Calculated properties

At the r2SCANh+SOC level, Ga2InAs3 (P31m) shows a calculated widest gap near the Fermi level of 0.755 eV and a calculated gap between filled and empty levels of 0.755 eV. According to GGA-PBEsol, a neutral O interstitial in ScCu9Al2 (C2/m) (36-atom cell, from the pure elements) has a formation energy of -2.78 eV.